DFT results

formula & symmetry & system & theory & volume [Å³/atom] \\
\hline
NbRuCoPt & #47 & +1.5% (001) biaxial strain & BEEF-vdW & 14.6 \\